DFT results

DD-RSH-CAM gives the Sn_S defect in ordered ZnSe0.25S0.75 (No. 215) (an ordered alloy) a shortest Sn–S bond length, q = +4 of 2.65 Å, a displacement of Sn from the lattice site in charge state +4 of 1.48 Å, a shortest Sn–Zn bond length, q = +2 of 2.73 Å, a displacement of Sn from the lattice site in charge state +2 of 0.23 Å, a shortest Sn–Zn bond length, q = +1 of 2.64 Å and a displacement of Sn from the lattice site in charge state +1 of 0.12 Å.